## Mo2AlRh [Cmmm]
DFT-PBEsol results
remark: without LO-TO splitting
maximum zone-center phonon frequency (no LO-TO splitting): 358 1/cm

## ordered Sc0.5In0.5N [C2/m]
PET-OMat-S (machine-learned potential) results
enthalpy of formation: -0.8 eV/atom

## CaY2SnO6 [R3], biaxially strained by +3% in the (10-10) plane
r²SCAN+rVV10 results
calculated smallest valence-to-conduction band gap at the same k-point: 4.181 eV

## HfAuZnIn [F-43m]
DFT-r2SCAN results
volume: 19 Å3/atom

## BaSr2Zn3O6 [C2]
DFT-PBEsol results
orientationally averaged effective hole mass (harmonic average): 1.891 m_0
Voigt–Reuss–Hill shear modulus: 32.15 GPa
polycrystalline Young's modulus (Hill): 86.85 GPa
maximum zone-centre phonon frequency ω_max of the modelled cell: 621.3 1/cm
excess enthalpy over a mechanical mixture of P3121 BaZnO2 and P3121 SrZnO2: 0.595 meV/atom
ν (Hill average): 0.351

## ordered Ge0.125Si0.875 [Pmm2]
DFT (LDA) results
calculated bandgap energy: 0.4 eV

## AgMg2GaO4 [I-42m]
DFT-PBEsol results
orientationally averaged effective hole mass (harmonic average): 2.247 m_0
Voigt–Reuss–Hill shear modulus: 34.52 GPa
polycrystalline Young's modulus (Hill): 94.45 GPa
elastic constant C11: 156.2 GPa
elastic constant C12: 110.9 GPa

## Ca2Rh3Sb [R-3m]
DFT-PBEsol results
lowest optical phonon frequency at Γ (imaginary shown as negative): 87.97 1/cm
phonon resistivity ρph perpendicular to c at T = 300 K: 46.26 μΩ·cm
phonon-limited resistivity along the c axis at 300 K: 24.39 μΩ·cm
electron-phonon mass enhancement parameter λ: 0.356
electronic MFP λe (T = 300 K): 5.869 nm

## ScHfRuPt [F-43m]
DFT-HSE06 results
lowest optical phonon frequency at Γ (imaginary shown as negative): 111.3 1/cm

## Pt6AuAs [Fm-3m]
AM05 results
remark: doubtful: it includes the strain energy of another functional's geometry
enthalpy of formation: 0.0 eV/atom

## NiPtGeO6 [Cm]
r²SCAN+rVV10 results
average electron effective mass: 1.78 m_0

## ordered In0.4Al0.6As [R3m]
DFT-PBEsol results
average electron effective mass: 0.06 m_0